Simulation summary

tetragonal Ni$_3$Ir(110) surface [No. 123], 9.2 Å slab by r²SCAN => N(E) within ~0.2 eV of E$_F$ 1.219 states/eV per atom, spin polarisation in the vicinity of the Fermi level -50.13 %, largest local spin magnetic moment μ$_{spin}$ 1.155 μB
rhombohedral TiKS$_2$(11-20) surface [No. 160], 7.1 Å slab by GGA-PBEsol => N(E) within ~0.2 eV of E$_F$ 0.635 states/eV per atom